Computed values

Mn replacing Si at the (114)[1-10] STGB in C11b MoSi2, Γ = 1/0.81 atoms/nm² by DFT-PBEsol (remark: not checked against measurements) => minimum segregation energy over all sites, relative to a substitutional site in bulk MoSi2 (negative if bound) -2.28 eV
indium zinc oxide (amorphous, 1 In per 5 Zn), O atom (bonded to 1 In and 3 Zn; 3.43 Å from the defect) at an O vacancy with one H 2.2 Å away (charge -1; as H on metal; the missing O was bonded to 4 Zn; the metals nearest to the vacant site are Zn at 1.6 Å, Zn at 1.6 Å, Zn at 1.9 Å, Zn at 2.3 Å and Zn at 3.4 Å) by LAK on r2SCAN geometries (remark: such values missed their lab check; a learned potential made the glass; it may ionize in a larger cell; metals trap two of the electrons, and in HSE06 such forms are almost never as stable as charge +1) => nuclear quadrupole coupling constant C_Q of ¹⁷O 1.63 MHz
Al migration along the Σ9 (114)[1-10] symmetrical tilt grain boundary in fcc Cu by DFT-r2SCAN (remark: this method missed its lab check) => substitutional aluminum energy relative to the most stable aluminum state there 0.00 eV, substitutional aluminum–copper vacancy pair energy relative to the most stable aluminum state there 0.86 eV, energy of the Al interstitial/interstitialcy relative to the lowest-energy Al configuration there 1.76 eV
reaction Mo(C6H6)2* → Mo(cyclo[CCHCHCHCHCH])(C6H6)* + H* on Mo(321) precovered with 10.8 NH per nm², lateral cell area: 1.67 nm² by harmonic transition-state theory on rev-vdW-DF2 (remark: this method missed its lab check on clean surfaces' barriers; may be too fast, as any rise to the separated fragments isn't counted) => log10 of the reactive sticking coefficient at 300 °C, neglecting site blocking by the layer -3.9
clean Ta(110), adsorbed product of the step WCl5 → WCl4* + Cl*, adsorbed at an areal density of 0.81/nm² by r2SCAN on r2SCAN+rVV10 geometries (remark: the product may have lower forms) => Φ_(surface+adsorbate) 3.95 eV
the second transition state in the aqueous cleavage of the Ti-O bond of Ti(OH)3-OTi(OH)3 (a cluster model of TiO2) by H2PO4⁻, 3 further explicit waters, etchant at 1 mol/L, a path on which the metal first binds the new group; at this point: Ti-O breaks by ωB97M-V/SMD//B3LYP-D4 => WBI(Ti–O_leaving) 0.08, IAO charge on the central Ti atom 1.50 e, IAO-derived partial atomic charge on the O being displaced -0.70 e
initially clean buckled-dimer Si(100)-p(2×2) with 10.2 Cl atoms added per nm², one impact of a neutral 25 eV Kr atom, θ_i = 0°, b = 1.55 Å from Cl at −0.7 Å and 1.81 Å from Cl at −1.9 Å relative to the top, T_slab = 0 K, at max force on the projectile by RPBE on r2SCAN geometries (remark: not checked against measurements; one trajectory, not a mean) => potential energy relative to the slab at rest and the projectile at infinity 5.06 eV
electrode reaction [TiF(OH)(H2O)4]²⁺ + e⁻ → [TiF(OH)(H2O)4]⁺ (aq) by ωB97M-V/C-PCM//B3LYP-D4 with no outer waters and a literature proton hydration energy (remark: the same calculation in ωB97M-V/SMD missed its lab check) => E⁰ vs. standard hydrogen electrode 1.04 V
interstitial O atom close to the interface of amorphous HfO2 with single-layer WSe2, 6.8 Å into the amorphous HfO2 from interface 2, bonded to 3 Hf at charge 0, bonded to 3 Hf at charge -2, Fermi level at the VBM of monolayer WSe2, against O2 molecules by HSE06+D3(BJ) (remark: one site in one model; its depth differs with its charge; not checked against measurements) => E_f (q = -2) -0.89 eV
dissociation of adsorbed SiH3OCH(CH3)2 into adsorbed SiH2OCH(CH3)2 and H on Si/Ti-terminated C54 TiSi2(131) (a < b < c setting) by r2SCAN+rVV10//rev-vdW-DF2 (remark: not checked against measurements) => Δ_rE for separately adsorbed species -0.60 eV
a shorted capacitor of wurtzite Al0.67Sc0.33N (0001) between Ta-ended TaN(111) electrodes, 8 cation planes thick, ordered alloy with zigzag chains of the rarer cation, rock-salt TaN strained to fit the film, abrupt single-domain model, polarized from bottom to top, with one N vacancy in the outermost layer at the top interface, one per 55 Å², neutral cell by r2SCAN+rVV10 (remark: not checked against measurements; the electrode is strained by up to 5.4%; an electrode reconstructed) => relaxed d_min(vac–Ta) 2.91 Å, relaxed d_min(vac–Sc) 2.00 Å, relaxed d_min(vac–N) 2.96 Å, relaxed d_min(vac–Al) 1.80 Å
wurtzite GaN in P63mc, complex formed by oxygen incorporated on the nitrogen sublattice and a gallium vacancy (O(N)–V(Ga)), μ_tot(q = -1) = 1 μB, μ_tot(q = -2) = 0 μB by DFT-r2SCAN (remark: this method missed its lab check) => E(1-/2-) - E_VBM 1.36 eV, E_CBM - E(1-/2-) 1.00 eV
Mo substituting for Ni at the Σ5 (310)[001] symmetric tilt grain boundary in CsCl-type NiAl, 1.29 solute atoms per nm² by RPBE (remark: not checked against measurements) => lowest segregation energy relative to the same kind of site in bulk NiAl (negative if bound) -0.90 eV
cubic InP in F-43m, complex formed by selenium incorporated on the phosphorus sublattice and a phosphorus vacancy (Se(P)–V(P)), charge +1, spin 1/2, about C1 symmetry, nucleus: In with 3 P at 2.56 to 2.62 Å and 1 In at 3.29 Å, 4.1 Å from the atom with the most spin by PBEsol on HSE06 geometries (remark: this charge is never the stable one) => ∫(ρ↑ − ρ↓) dV over the atom's Voronoi cell 0.149 electrons
ordered Hf0.5Zr0.5O2 in Pc, complex formed by yttrium incorporated on the zirconium sublattice and hydrogen at an interstitial site (Y(Zr)–H(i)), net spin moment: 1 μB for charge -1, 0 μB for charge -2, metastable defect configuration for charge -1 by HISS (remark: one charge is never the lowest (negative U); the host also self-traps holes; such values missed their lab check) => luminescence band width at 0 K for capture of a hole by the defect with charge -2 0.53 eV
AlCl3* → AlCl2* + Cl* on Al/Cu-terminated η2-CuAl(001) (axes b < c < a) by harmonic transition-state theory on rev-vdW-DF2 (remark: this method missed its lab check on barriers) => log10 of the forward rate constant in s⁻¹ at 200 °C 7.0, log10 of the forward rate constant in s⁻¹ at 300 °C 8.0, log10 of the forward rate constant in s⁻¹ at 400 °C 8.7, log10 of the reverse rate constant in s⁻¹ at 300 °C, per site at unit coverages 9.0, log10 of the reaction probability per incident gas molecule at 300 °C 0.0
rock-salt MgO, gold incorporated on the magnesium sublattice (Au(Mg)), μ_tot(q = +1) = 2 μB, μ_tot(q = 0) = 1 μB by DD-r2SCAN (remark: the spin is unsure; such values missed their lab check) => vertical emission energy for radiative electron capture at charge state +1 3.74 eV, E_abs for electron photoemission to the conduction band from q = 0 (vertical) 6.55 eV, vertical photoluminescence energy for hole capture at charge 0 2.07 eV, vertical photoionization energy for hole emission from charge state +1 4.89 eV
Si dangling-bond defect of the Si_2O≡Si type near the interface of HfSiO4 on Si(001), 0.7 Å into the Si from interface 1, the upper (001) face of Si against HfSiO4, total charge 0, reaction: Si• + H2O → Si-OH + H by r2SCAN+rVV10 (remark: one path at one site in one model; the released atom ends up bonded, not free; more than one step, with one saddle converged; not checked against measurements) => reverse energy barrier 1.02 eV
V_O–H complex near the m-HfO2(001)/a-SiO2 interface, depth in a-SiO2 = 2.0 Å, relative to interface 1 by DFT-HSE06 (remark: one site in one model; includes a wider rearrangement of the stack; not checked against measurements) => passivation reaction energy (negative if exothermic) exchanging atoms with H2 molecules (Fermi level at mid-gap of monoclinic HfO2) -0.48 eV
Al-O bond breaking by H2O in the water-solvated AlF2(H2O)-OAl(OH)2(H2O) cluster model of Al2O3, hydrolytic cleavage in neat water with 3 additional explicit waters by PBE0-D3(BJ)/SMD//B3LYP-D4 (remark: this method missed its lab check; includes the metal's uptake of water; the metal may hold too few waters; forms with a further bridge, which can be much lower, were left out) => relative Gibbs energy of the post-reaction complex (25 °C, separated reactants as zero) -21.7 kJ mol⁻¹
monoclinic ZrO2 in P21/c, interstitial C, net spin 1 μB at charge -3 and 0 μB at charge -4, in a metastable form at charge -4 by DD-r2SCAN (remark: one charge is never the lowest (negative U); the same atoms are lower as another defect; such values missed their lab check) => lattice relaxation energy in charge state -3, starting from the relaxed structure of charge state -4 1.51 eV, HR factor, q = -3, starting at the q = -4 geometry 59, effective vibrational energy ħΩ of the charge -3 state along the -3/-4 configuration coordinate 22 meV, lattice relaxation energy in charge state -4, starting from the relaxed structure of charge state -3 1.20 eV, HR factor, q = -4, starting at the q = -3 geometry 49, effective vibrational energy ħΩ of the charge -4 state along the -3/-4 configuration coordinate 20 meV
amorphous Ga2O3, O atom (bonded to 3 Ga; 3.85 Å from the defect) at an O vacancy holding two H (charge +2; as one H on metal and a hydroxyl; the missing O was bonded to 3 Ga; nearest metals Ga at 1.9 Å, Ga at 2.3 Å, Ga at 2.5 Å, Ga at 2.7 Å and Ga at 2.9 Å) by DFT-r2SCAN (remark: not checked against measurements; a learned potential made the glass; without the cell's charged background, about 0.2 eV higher per unit of positive charge; with the core hole its sign may differ) => initial-state O 1s core-level binding energy shift relative to the O average in the defect-free film -0.05 eV, O 1s BE shift (initial state only, same atom, defective minus pristine) 0.25 eV
a 5-atom Co cluster on bare wurtzite ZnO(10-10), unreacted with the surface by r2SCAN+rVV10 (remark: this method missed its lab check; rests on an intact structure that is metastable against reacting with the surface) => heaped or upright minus flat-lying energy difference 0.04 eV
Ge at an Ta site in a-Ni50Ta50, site-averaged by RPBE on r2SCAN geometries (remark: the same calculation in r2SCAN missed its lab check; a learned potential made the glass; only 2 sites gave a value; sites were chosen for an easy hop of the host's atom) => vacancy-mechanism activation energy referenced to Ta self-diffusion, ΔE_m − E_b with E_b positive for attraction 0.07 eV